Simulation summary

amorphous ternary oxide containing gallium and zinc in a mole ratio of 1 to 2, O atom (bonded to 1 Ga and 2 Zn; 3.53 Å from the defect) at an O vacancy (charge 0; the missing O was bonded to 2 Ga and 2 Zn; nearest metals Ga at 1.6 Å, Ga at 1.7 Å, Zn at 2.6 Å, Zn at 2.8 Å and Zn at 3.3 Å)
functional: HSE06 on r²SCAN geometries
remark: such values missed their lab check; a learned potential made the glass; includes a lasting rearrangement of the glass
¹⁷O quadrupolar coupling constant C_Q: 4.10 MHz

cobalt–osmium neutral-atom pair in isolation, lowest electronic state found, classical scattering by the repulsive part of the potential, by centre-of-mass energy
functional: scalar-relativistic MP2
remark: not checked against measurements; less sure, as one determinant describes the pair poorly; far from CCSD(T), as second order isn't enough
MTCS at 100 eV: 3.96 Å²

surface formed by adsorbing HBr on bare InP(110) at an areal density of 8.2 nm⁻², 1.47 nm² cell
functional: r²SCAN+rVV10
remark: a rebuilt layer, which a real surface needn't reach; from a provisional projection
mean ICOHP for Br-In pairs where the added Br binds to 1 In: -5.03 eV
ICOBI_avg (Br–In) for added Br with 1 Br–In bonds: 0.82

non-crystalline In2O3, In atom (bonded to 6 O; 3.48 Å from the defect) at an O vacancy holding one H (charge +1; as H on metal; the missing O was bonded to 3 In; nearest metals In at 2.1 Å, In at 2.3 Å, In at 3.1 Å, In at 3.7 Å and In at 3.9 Å)
functional: DFT-r2SCAN
remark: not checked against measurements; a learned potential made the glass; includes a lasting rearrangement of the glass; without the cell's charged background, about 0.2 eV higher per unit of positive charge; with the core hole its sign may differ
In 1s BE shift (initial state only) vs. mean In BE of the defect-free film: 0.10 eV
initial-state indium 1s core-electron binding energy minus that of the same atom without the defect: -0.06 eV

ligand exchange between [Si(C2H4NO2)(OH)5]²⁻ and C2H5NO2 in water (yielding [Si(C2H4NO2)2(OH)4]²⁻ + H2O), ligand, in any protonation state: glycinate
functional: PBE0-D3(BJ)/SMD//B3LYP-D4 with no outer waters
remark: not checked against measurements, and ωB97M-V/SMD's mean absolute error on binding constants is 8.1 log units
log K at 25 °C: 3.0

T-phase (P42/nmc) HfO2 (101) film with 6 layers of metal ions and vacuum on both sides, indexed on a 3.6 × 3.6 × 5.2 Å cell, bare, doped with 2 La for Hf and 1 O vacancy per 45 Å² cell, dopants in the second cation layer
functional: r²SCAN on r²SCAN+rVV10 geometries
remark: not checked against measurements; the doped film is only metastable
La solution energy with hexagonal La2O3 as reactant and monoclinic HfO2 as product: -0.341 eV per La
change in E_vac(dopant side) − E_vac(far side) due to doping: -1.38 eV

pristine m-HfO2(-111), ordered monolayer of the alcohol C12H26O (R-OH → RO* + H*, R = dodecyl, H* on a surface anion)
functional: r²SCAN+rVV10 on rev-vdW-DF2 geometries
remark: not checked against measurements; a small difference, which magnifies errors; at one density or more, protons moved, so the layer isn't quite the equation's product
grafting energy per additional molecule between grafting densities of 2.29 and 4.58 nm⁻² (negative = favourable): -2.3 eV

N2H4* → 2 NH2* on acac-precovered Rh(111) (1.9 acac/nm²), 1.57 nm² cell, acac: acetylacetonate
functional: harmonic transition-state theory on optB88-vdW//rev-vdW-DF2
remark: the same calculation in rev-vdW-DF2 missed its lab check on clean surfaces' barriers; any barrier to entering the layer is left out
log10(s_r) at 300 °C, with s_r the reactive sticking coefficient without blocking by the layer: 0.0

gaseous Mo(CO)2(PH3), name: dicarbonyl(phosphine)molybdenum
functional: ωB97M-V without VV10//ωB97X-D3(BJ)
dipole moment μ: 5.85 D

an extra Co atom in amorphous Al2O3, charge +1, mean over cells' lowest sites
functional: DFT-r2SCAN
remark: this method missed its lab check; a learned potential made the glass
first-neighbour distance of the Co atom: 1.95 Å

wurtzite GaN (P63mc), Na on Ga's site, in its lowest form at each charge
functional: DFT-r2SCAN
remark: not checked against measurements
V_rel (q = -1, E_F = VBM): 7.7 Å³
relaxation volume ΔV_rel of the -1 charge state, Fermi energy at the conduction band edge: 2.0 Å³
rate of change of the formation energy with equibiaxial tensile strain in (001), charge -1, Fermi level at the top of the valence band: -117 meV/%
strain sensitivity of the defect formation energy under [100] uniaxial tensile stress, signed minimum over orientations (q = -1, Fermi level at VBM): -59 meV/%
strain coefficient of the formation energy (tension positive) for uniaxial loading along [100] with free lateral relaxation, most positive over orientations, charge -1, Fermi level at E_V: -30 meV/%

surface reaction Ta(CH3O)3(NH)* → Ta(CH3O)3* + NH* on the N termination of ε-phase TaN(10-11)
functional: harmonic transition-state theory on RPBE//rev-vdW-DF2
remark: the saddle has no imaginary mode on a rigid slab
log10 k_f(200 °C) in s⁻¹: 8.9
log10 k_f(300 °C) in s⁻¹: 9.7
log10 k_f(400 °C) in s⁻¹: 10.3
log10 of the site-normalized backward rate constant in s⁻¹ at unit coverages, 300 °C: 6.7